| crystal | space group | case | theory | remark | result |
|---|---|---|---|---|---|
| RhNiCu | P3m1 | - | DFT (LDA) | - | net magnetization 0.36 μB per atom |
| Rb2CaSnIBr5 | No. 47 | - | PBE+D3(BJ) | - | electron effective mass m* 0.20 m_0 |
| HfZr2GeO8 | I-4 | +1% biaxial strain in the (001) plane | DFT-PBEsol | - | E(ε) − E(0) 3.168 meV/atom; average in-plane stress (tensile positive) 4.919 GPa |
| β-GaSe | No. 194 | - | PBE+D3(BJ) | - | frequency of the lowest Γ-point optical mode (negative values denote imaginary frequencies) 18.57 1/cm |
| LaTaO4 | No. 36 | under biaxial strain of -1.2% in the (001) plane | DFT-r2SCAN | - | calculated Eg 3.98 eV |
| Sc3InN4 | R-3m | - | LAK | - | electron effective mass m* 0.48 m_0 |
| CoAl2B6 | No. 166 | - | DFT (LDA) | not the ground state | net magnetization 0.16 μB per atom |
| Al4PSb3 | Pmm2 | - | DFT-PBEsol | - | lattice parameter along the a axis 4.236 Å; lattice parameter b 8.491 Å; c lattice constant 5.964 Å; crystal density 3.902 g/cm3; avg. NN distance rNN 2.526 Å; shortest Sb–X distance (X in the first shell) 2.638 Å |